First-principles data

TaFeSi (P-62m, hexagonal) was studied in DFT-r2SCAN, where its formation energy equals -0.5 eV atom⁻¹.
ZnCr₄Se₈ (F-43m, cubic) was studied in DFT-r2SCAN, where its formation energy equals -0.8 eV atom⁻¹.
Within r²SCAN+rVV10, K₃ZrS₃ (C2/m, monoclinic) is found to have a formation energy of -1.5 eV atom⁻¹.
Within DFT-r2SCAN, TiCuAl (P-62m, hexagonal) is found to have a formation energy of -0.3 eV atom⁻¹.